With r2SCAN, we obtain for Ta2TiW3Mo10 in Pmmm (remark: doubtful) an enthalpy of mixing ΔH_mix from the P42/mmc end members TaW2Mo5 and TaTi2Mo5 of -29.38 meV/atom.
With optB88-vdW, we obtain for TaTiWMo5 in P42/mmc (remark: doubtful: it includes the strain energy of another functional's geometry) an enthalpy of mixing ΔH_mix from the P42/mmc end members TaW2Mo5 and TaTi2Mo5 of -30.17 meV/atom.